formula  space group  theory  bulk modulus B [GPa]
C16H10O2S  No. 2  r2SCAN+rVV10  14